## monoclinic MgAlSiN3 in No. 4
HSE06 hybrid DFT results
mean distance between the magnesium site and the 5 closest atoms: 2.244 Å